Simulation summary

r2SCAN+rVV10 gives a parallel bilayer of H-WTe2 sliding from AbA BcB to AbA CaC stacking (sites lettered from the bottom, anions in capitals) (remark: not checked against measurements) a monolayer (1L) 2D stiffness C11 of 98.0 N/m and a monolayer (1L) 2D stiffness C12 of 16.8 N/m.